Computed values

formula & symmetry & method & remark & result \\
\hline
SrCo$_7$F$_{16}$ & P1, no. 1 & r²SCAN+U & - & energy of formation -2.55 eV per atom \\
Li$_3$Ta$_8$Os$_3$Ir$_5$Sn$_5$Ge$_3$(012) surface & Pmm2, no. 25 & r²SCAN & perhaps lowered by a distortion & surface energy 2.25 J/m² \\